When Sc6Sb5Se [C2/m] is calculated with r2SCAN, the formation energy is -1.26 eV per atom.
We ran HSE06 on RuTiSr4O8 [Cmmm, No. 65] (remark: doubtful: it includes the strain energy of another functional's geometry) and found that its formation energy is -2.73 eV per atom.
When In2IrO6 [Pnnm, No. 58] is calculated with LDA (remark: doubtful: it includes the strain energy of another functional's geometry), the formation energy is -1.42 eV per atom.
When Mg3N2 [Ia-3] is calculated with HSE06, the formation energy is -0.78 eV per atom. In experiments on it, the formation enthalpy is -461.1 kJ/mol, or -0.9558 eV/atom (298 K).
When RbSnCl2I [P21/m] is calculated with r2SCAN+D3(BJ)-ATM, the formation energy is -1.53 eV per atom.
When Pb2K2AsSb [P3m1, No. 156] is calculated with LDA (remark: doubtful: it includes the strain energy of another functional's geometry), the formation energy is -0.30 eV per atom.
We ran MS0 on Ag2Y2S2TeSe [P1, No. 1] and found that its formation energy is -1.30 eV per atom.
We ran PBEsol on Y2SSeH2 [P-3m1] and found that its formation energy is -1.57 eV per atom.
When SnFeMn2 [F-43m, No. 216] is calculated with r2SCAN, the formation energy is 0.13 eV per atom.
When Sr2InGaO5 [Ima2] is calculated with PBEsol+D3(BJ) (remark: doubtful: it includes the strain energy of another functional's geometry), the formation energy is -2.45 eV per atom.
We ran MACE-MPA-0 (machine-learned potential) on MnLi2Br2Cl2 [Pmm2, No. 25] and found that its formation energy is -1.50 eV per atom.
We ran PBEsol on Ir3Ru2NiBa3As6 [F222, No. 22] and found that its formation energy is -0.67 eV per atom.
When Al2Nb3C [P4_132, No. 213] is calculated with SOGGA, the formation energy is -0.52 eV per atom.
When Ag2CaBaAs2 [P-3m1, No. 164] is calculated with PBEsol, the formation energy is -0.79 eV per atom.
When Ga3InPd18Ta2 [I4/mmm, No. 139] is calculated with r2SCAN, the formation energy is -0.50 eV per atom.
When Pb3ZnSi2 [Pn-3m, No. 224] is calculated with rSCAN (remark: doubtful: it includes the strain energy of another functional's geometry), the formation energy is 0.45 eV per atom.